First-principles data

RPBE on r²SCAN+rVV10 geometries run on a shorted capacitor of polar (Pca21) ZrO2 (001) between Zr-ended ZrB2(0001) electrodes, 8 cation planes thick, AlB2-type ZrB2 strained to fit the film, abrupt single-domain model, polarization counted from cubic fluorite (remark: the same calculation in HSE06 missed its lab check; the film became distorted at an interface) finished: electron barrier height for polarization directed away from the interface = 0.77 eV, Φn (P pointing toward the interface) = 0.37 eV, hole Schottky barrier height with polarization pointing away from the interface = 3.15 eV, hole Schottky barrier height with polarization pointing toward the interface = 3.55 eV
RPBE on r²SCAN+rVV10 geometries run on a shorted capacitor of polar (Pca21) Hf0.5Zr0.5O2 (001) between Ti-ended TiN(111) electrodes, 8 cation planes thick, ordered alloy, rock-salt TiN strained to fit the film, abrupt single-domain model, polarization counted from cubic fluorite, with 1/2 O removed for each outermost cation at its top interface, polarized away from the top interface (remark: the same calculation in HSE06 missed its lab check; the film became distorted at an interface) finished: Φn (P pointing toward the interface) = 0.35 eV
PBEsol on r²SCAN+rVV10 geometries run on a shorted capacitor of polar (Pca21) HfO2 (001) between W(110) electrodes, 8 cation planes thick, bcc W strained to fit the film, abrupt single-domain model, polarization counted from cubic fluorite, with 1/2 N added for each outermost cation at its top interface, polarized toward the top interface (remark: the same calculation in HSE06 missed its lab check) finished: electron barrier height for polarization directed away from the interface = 1.53 eV, Φn (P pointing toward the interface) = 1.72 eV, hole Schottky barrier height with polarization pointing away from the interface = 2.87 eV, hole Schottky barrier height with polarization pointing toward the interface = 2.68 eV
r²SCAN+rVV10 run on wurtzite-phase AlN(0001) layer between two aluminum (111) contacts held at the same potential, 12 cation planes thick, fcc Al strained to fit the film, abrupt single-domain model (remark: the same calculation in HSE06 missed its lab check; an electrode reconstructed) finished: electron barrier height for polarization directed away from the interface = 2.23 eV, Φn (P pointing toward the interface) = 2.35 eV, hole Schottky barrier height with polarization pointing away from the interface = 2.70 eV, hole Schottky barrier height with polarization pointing toward the interface = 2.58 eV